First-principles data

r²SCAN predicts that an O dangling bond on a single Si near the SiO₂/Si(001) interface (model 3) (5.3 Å into the amorphous SiO2 from interface 1, total charge 0, reaction: O-H + H′2 → O-H′ + HH′) (remark: one path at one site in one model; the products have a lower arrangement; the same calculation in HSE06 missed its lab check) has an energy of the final state relative to the neutral passivated site alone and H2 in the gas of 0.06 eV.